According to HSE06, Lu$_3$As$_2$Bi (P$\bar{3}$m1, no. 164) has a ΔH$_f$ of -1.41 eV atom⁻¹.